Calculated properties

At the DFT (r2SCAN) level, tetragonal Al3CuNd in I4mm, No. 107 shows an imaginary dielectric function ε2 (interband only) at 3 eV of 16 and an imaginary dielectric function ε2 (interband only) at 5 eV of 7.4. At the DFT (r2SCAN) level, Pt3Au in Pm-3m shows an imaginary dielectric function ε2 (interband only) at 0.5 eV of 109, an imaginary dielectric function ε2 (interband only) at 0.75 eV of 61, an imaginary dielectric function ε2 (interband only) at 1 eV of 39, an imaginary dielectric function ε2 (interband only) at 1.25 eV of 32, an imaginary dielectric function ε2 (interband only) at 1.5 eV of 25 and an imaginary dielectric function ε2 (interband only) at 2 eV of 18. According to DFT (r2SCAN), orthorhombic Al2Ag7Mg2 in Imm2, No. 44 has an imaginary dielectric function ε2 (interband only) at 0.5 eV of 124, an imaginary dielectric function ε2 (interband only) at 0.75 eV of 40, an imaginary dielectric function ε2 (interband only) at 1 eV of 40, an imaginary dielectric function ε2 (interband only) at 1.25 eV of 33, an imaginary dielectric function ε2 (interband only) at 1.5 eV of 28 and an imaginary dielectric function ε2 (interband only) at 2 eV of 21. At the DFT (r2SCAN) level, trigonal SnIn2Rh3 in P-3m1, No. 164 shows an imaginary dielectric function ε2 (interband only) at 3 eV of 11 and an imaginary dielectric function ε2 (interband only) at 5 eV of 10. According to DFT (r2SCAN), cubic CuRhMgY in F-43m, No. 216 has an imaginary dielectric function ε2 (interband only) at 3 eV of 8.3 and an imaginary dielectric function ε2 (interband only) at 5 eV of 6.9. According to DFT (r2SCAN), rhombohedral Ti4C3N in R-3m, No. 166 has an imaginary dielectric function ε2 (interband only) at 0.5 eV of 43, an imaginary dielectric function ε2 (interband only) at 0.75 eV of 26, an imaginary dielectric function ε2 (interband only) at 1 eV of 15, an imaginary dielectric function ε2 (interband only) at 1.25 eV of 10, an imaginary dielectric function ε2 (interband only) at 1.5 eV of 8.9 and an imaginary dielectric function ε2 (interband only) at 2 eV of 9.7. According to DFT (r2SCAN), Sr3Mg4Pt4 in Immm has an imaginary dielectric function ε2 (interband only) at 3 eV of 9.9 and an imaginary dielectric function ε2 (interband only) at 5 eV of 3.5. According to r2SCAN+rVV10, rhombohedral Zr4GaSe8 in R-3m, No. 166 has an imaginary dielectric function ε2 (interband only) at 0.5 eV of 9.8, an imaginary dielectric function ε2 (interband only) at 0.75 eV of 3.2, an imaginary dielectric function ε2 (interband only) at 1 eV of 2.1, an imaginary dielectric function ε2 (interband only) at 1.25 eV of 2.4, an imaginary dielectric function ε2 (interband only) at 1.5 eV of 3.0 and an imaginary dielectric function ε2 (interband only) at 2 eV of 9.3. According to DFT (r2SCAN), tetragonal Ag2SrGe2 in I4/mmm, No. 139 has an imaginary dielectric function ε2 (interband only) at 0.5 eV of 23, an imaginary dielectric function ε2 (interband only) at 0.75 eV of 20, an imaginary dielectric function ε2 (interband only) at 1 eV of 15, an imaginary dielectric function ε2 (interband only) at 1.25 eV of 10, an imaginary dielectric function ε2 (interband only) at 1.5 eV of 8.1 and an imaginary dielectric function ε2 (interband only) at 2 eV of 7.5. According to DFT (r2SCAN), orthorhombic AuCa4N2 in Cmcm, No. 63 has an imaginary dielectric function ε2 (interband only) at 3 eV of 7.1 and an imaginary dielectric function ε2 (interband only) at 5 eV of 2.9. According to DFT (r2SCAN), tetragonal Sn4Zn3Ba2Ge in P-4m2, No. 115 has an imaginary dielectric function ε2 (interband only) at 3 eV of 17 and an imaginary dielectric function ε2 (interband only) at 5 eV of 5.9. At the DFT (r2SCAN) level, Ru2WGa in Fm-3m shows an imaginary dielectric function ε2 (interband only) at 3 eV of 44 and an imaginary dielectric function ε2 (interband only) at 5 eV of 10.